| formula | system | functional | remark | result |
|---|---|---|---|---|
| Σ7 (41-50) twin boundary in WC-type TaN | - | r²SCAN | not checked against measurements; a lower structure may exist | ideal work of separation 3.90 J/m^2 |
| Si-terminated fluorite NiSi2(111) joined to a like-terminated fluorite NiSi2(111) slab through 3.2 × 10¹⁴ atoms cm⁻² of oxygen | listed from the bottom up, close-packed rows parallel, the two leads twinned | RPBE | the same calculation in r2SCAN missed its lab check; an idealized interface; the parted faces rebuild | work of separation at the weakest cut 1.25 J/m^2 |
| Σ33(225)[1-10] symmetric tilt GB in fcc Al | - | GGA-PBEsol | not checked against measurements; a lower structure may exist; the work of separation may be too high; may not be converged; the cut leaves faces that lie above the crystal's plain ones; may depend on the cell's size | ideal work of separation 1.98 J/m^2 |
| the (30-31) twin boundary in WC-type WC | - | RPBE | not checked against measurements | ideal work of separation 3.86 J/m^2 |
| (212) twin grain boundary in MnP-structure NiSi | - | r²SCAN | not checked against measurements | ideal work of separation 2.84 J/m^2 |
| hcp Ru(10-10) on both sides of 6.9 F atoms per nm² | bottom-to-top order, close-packed directions parallel | RPBE | the same calculation in r2SCAN missed its lab check; an idealized interface; a lower structure may exist | work of separation at the weakest cut 2.19 J/m^2 |
| two CsCl-type RuAl(110) electrodes joined by 7.9 Si atoms per nm² | bottom-to-top order, close-packed directions parallel | r²SCAN | this method missed its lab check; an idealized interface; the parted faces rebuild; it has moments that may be an artifact | work of separation at the weakest cut 4.16 J/m^2 |
| Σ29 (423)[11-2] symmetric tilt grain boundary in L12 Al3Sc | - | GGA-PBEsol | not checked against measurements | ideal work of separation 2.21 J/m^2 |